Task: estimate the RPBE//rev-vdW-DF2 result for RuO(CH2CHCHCH2) adsorbed on Ru(10-15) (remark: the same calculation in rev-vdW-DF2 missed its lab check; a bond is so stretched that an adsorbate may be little more than its pieces).
Answer: formation energy referenced to solid Ru and gas-phase CH4, H2O and H2 3.65 eV

Task: estimate the r2SCAN result for a silicon vacancy (V_Si) in the vicinity of the Si(001)-Si4O5N2 interface (8.9 Å past interface 2 into silicon, position bonded to 4 Si, electron chemical potential at the Si VBM, atomic chemical potential from Si) (remark: one site in one model; a nearby site is lower; a lower state of another sort isn't counted; not checked against measurements).
Answer: formation energy, charge state +1 4.06 eV and formation energy, charge state -1 4.53 eV

Task: estimate the HSE06 result for the F-for-O substitution in amorphous Ga-Zn oxide with 1 Ga to every 2 Zn (O site initially coordinated by four Zn (1.90, 1.92, 1.95, 2.04 Å), Fermi level at the CBM, chemical potentials from ½F2 and ½O2) (remark: a learned potential made the glass; not checked against measurements; one site in one model).
Answer: formation energy of the defect in the +1 charge state -0.61 eV

Q: What does r²SCAN+rVV10//rev-vdW-DF2 give for TiNCl3 on N/Ti-terminated TiN(100) (remark: the same calculation in rev-vdW-DF2 missed its lab check)?
A: The formation energy referenced to solid Ti and gas-phase HCl, NH3 and H2 is -7.34 eV.

Task: estimate the HISS result for oxygen interstitial (O_i) in a-In-Ga-Zn-O with In:Ga:Zn = 1:4:1 (at a site where it rests at charge 0 as a peroxide ion, with O bonded to Ga at 1.85 Å, and O bonded to Ga at 1.87 Å, Ga at 2.26 Å, Fermi level at the conduction band minimum, against ½O2) (remark: a learned potential made the glass; not checked against measurements, and a related check on crystals missed; a single hole may be bound too weakly; one site in one model; includes a lasting rearrangement of the glass; a lower form of another sort isn't counted).
Answer: formation energy of the defect in the -1 charge state -0.21 eV

Task: estimate the optB88-vdW//rev-vdW-DF2 result for Mo(cyclo[C(CH2CH2)CHCHCHCH])(EtCp) adsorbed on Mo(110) (remark: the same calculation in rev-vdW-DF2 missed its lab check).
Answer: E_f [reference phases: Mo(s), CH4(g), H2(g)] 10.68 eV

Q: What does RPBE//rev-vdW-DF2 give for Ir(cyclo[CH2CHCHCHCHCH])(EtCp) adsorbed on Ir(111) (remark: the same calculation in rev-vdW-DF2 missed its lab check)?
A: The E_f [reference phases: Ir(s), CH4(g), H2(g)] is 15.27 eV.

Task: estimate the r²SCAN+rVV10//rev-vdW-DF2 result for a CHNH surface species on tetragonal MoSi2(110) with Mo and Si in the outermost layer (remark: the same calculation in rev-vdW-DF2 missed its lab check).
Answer: formation energy taking CH4(g), NH3(g) and H2(g) as reference states 0.54 eV

Task: estimate the rev-vdW-DF2 result for adsorbed AlCp(CH3CH(CH2)CH3)2 on the Al–Ir-terminated (110) surface of IrAl (remark: this method missed its lab check).
Answer: formation energy referenced to the free CpAl(CH3CH(CH2)CH3)2 molecule -3.28 eV and E_f [reference phases: Al(s), CH4(g), H2(g)] 7.61 eV

Task: estimate the optB88-vdW//rev-vdW-DF2 result for Mo adatom on Si-terminated Mo3Si(110) (remark: the same calculation in rev-vdW-DF2 missed its lab check).
Answer: formation energy with respect to Mo(s) 1.19 eV

Task: estimate the DD-PBE0 result for an interstitial N2 molecule in amorphous In-Ga-Zn oxide (In:Ga:Zn = 2:1:1) (at a site beside a void where it rests at charge 0 as an N2 molecule, with N bonded to Zn at 2.24 Å, and N bonded to no metal, Fermi level at the conduction band minimum, against N2 gas) (remark: a learned potential made the glass; not checked against measurements; without dispersion; one site in one model).
Answer: formation energy of the defect in the 0 charge state 1.58 eV

Task: estimate the HSE06 (relaxed in HSE06) result for the O-site N dopant in amorphous InGaZnO (In/Ga/Zn = 5/1/3) (O site with Ga–O = 1.85 Å and Zn–O = 1.94, 1.95 Å before defect formation, EF = E_CBM, chemical potentials from ½N2 and ½O2) (remark: a learned potential made the glass; not checked against measurements, and a related check on crystals missed; one site in one model).
Answer: formation energy of the defect in the +1 charge state 5.14 eV, formation energy of the defect in the 0 charge state 4.37 eV and formation energy of the defect in the -1 charge state 3.57 eV

Q: What does optB88-vdW//rev-vdW-DF2 give for CH3N(CH2)CHCHNCH3 on Co/Si-terminated CoSi(100) (remark: the same calculation in rev-vdW-DF2 missed its lab check)?
A: The formation energy taking CH4(g), NH3(g) and H2(g) as reference states is 4.33 eV.

Task: estimate the r²SCAN+rVV10//rev-vdW-DF2 result for CH2CCH adsorbed on Si-terminated MnP-type RhSi(011) (axes b < a < c) (remark: the same calculation in rev-vdW-DF2 missed its lab check).
Answer: ΔEf [CH4(g)/H2(g) reference] 3.84 eV

Task: estimate the r²SCAN+rVV10//rev-vdW-DF2 result for adsorbed cyclic CH(SiCl)CHCHCHCH on the CoSi2(110) surface exposing both Co and Si (remark: the same calculation in rev-vdW-DF2 missed its lab check).
Answer: formation energy ΔEf with respect to gaseous HCl, SiH4, CH4 and H2 3.95 eV

Q: What does r2SCAN give for O interstitial in amorphous In-Zn-O (In:Zn = 1:2) (at a site where it rests at charge 0 as a peroxide ion, with O bonded to Zn at 2.00 Å, Zn at 2.07 Å, In at 2.24 Å, and O bonded to In at 2.19 Å, In at 2.51 Å, Fermi level at the conduction band minimum, against ½O2) (remark: a learned potential made the glass; not checked against measurements, and a related check on crystals missed; a single hole may be bound too weakly; one site in one model; a lower form of another sort isn't counted; the holes would rather be in the valence band)?
A: The formation energy of the defect in the -1 charge state is 0.40 eV.

Task: estimate the DD-PBE0 result for N on O's site in amorphous In-Ga-Zn oxide (In:Ga:Zn = 10:1:1) (at an O site originally bonded to In at 2.01 Å, In at 2.12 Å, In at 2.14 Å, Fermi level at the conduction band minimum, against ½N2 and ½O2) (remark: a learned potential made the glass; not checked against measurements, and a related check on crystals missed; a single hole may be bound too weakly; one site in one model).
Answer: formation energy of the defect in the 0 charge state 4.73 eV

Q: What does DD-PBE0 give for fluorine interstitial (F_i) in a-In-Ga-Zn-O with In:Ga:Zn = 1:3:2 (site where it relaxes to a fluoride ion in the -1 charge state, F coordinated to Ga (1.87 Å) and Zn (2.27 Å), Fermi level at the CBM, relative to ½F2) (remark: a learned potential made the glass; not checked against measurements; one site in one model)?
A: The formation energy of the defect in the -1 charge state is -3.80 eV.

Task: estimate the DD-PBE0 result for a water interstitial (H2O or 2 OH) in amorphous In-Ga-Zn oxide of atomic ratio In:Ga:Zn = 2:3:1 (at a site beside a void where it rests at charge 0 as two hydroxyls, with O bonded to Ga at 1.92 Å, In at 2.26 Å, and O bonded to Ga at 1.85 Å, In at 2.28 Å, Fermi level at the conduction band minimum, against water vapour) (remark: a learned potential made the glass; not checked against measurements, and a related check on crystals missed; without dispersion; one site in one model).
Answer: formation energy of the defect in the 0 charge state -1.04 eV

Task: estimate the r²SCAN+rVV10//rev-vdW-DF2 result for SiHCl2* on Si-terminated C54-TiSi2(111) precovered with 8.8 Si*/nm² (slab cell with a surface area of 1.36 nm²) (remark: the same calculation in rev-vdW-DF2 missed its lab check on clean surfaces).
Answer: formation energy taking HCl(g), SiH4(g) and H2(g) as reference states -2.41 eV and change in adsorption energy relative to the clean surface (positive = weaker binding) -0.12 eV

Task: estimate the optB88-vdW//rev-vdW-DF2 result for CH2CC on Al/Sc-terminated Al3Sc(111) (remark: the same calculation in rev-vdW-DF2 missed its lab check).
Answer: ΔEf [CH4(g)/H2(g) reference] 4.03 eV

Task: estimate the r²SCAN+rVV10//rev-vdW-DF2 result for Hf(MeCp)(NH2) adsorbed on Hf/N-terminated HfN(100) (remark: the same calculation in rev-vdW-DF2 missed its lab check; the program warned about an electronic state).
Answer: formation energy referenced to solid Hf and gas-phase CH4, NH3 and H2 3.70 eV

Task: estimate the HISS result for the O-site N dopant in amorphous InGaZnO (In/Ga/Zn = 4/2/3) (on a fourfold O site with Ga (1.89, 1.92 Å) and In (2.29, 2.30 Å) neighbors in the pristine host, Fermi energy at the conduction band edge, with respect to ½N2 and ½O2) (remark: a learned potential made the glass; not checked against measurements, and a related check on crystals missed; one site in one model).
Answer: formation energy of the defect in the +1 charge state 5.74 eV and formation energy of the defect in the -1 charge state 3.35 eV

Q: What does RPBE//rev-vdW-DF2 give for the N(CH3)2/TiSi(210) adsorption system (Si-terminated surface, crystal axes chosen so that b < c < a) (remark: the same calculation in rev-vdW-DF2 missed its lab check)?
A: The formation energy taking CH4(g), NH3(g) and H2(g) as reference states is 2.21 eV.